Ni₂GdS (Pnma, no. 62) by r2SCAN → maximum on-site magnetic moment 7.10 Bohr magnetons, μ0M 1.36 T, spin polarization ratio at the Fermi energy (absolute value) 9 %, magnetic energy difference ΔE = E_other − EFM (lowest-energy other order) 9 meV per magnetic atom
OsSi₄As₃P (P1, no. 1) by DD-r²SCANH with spin-orbit coupling → theoretical Eg 1.7 eV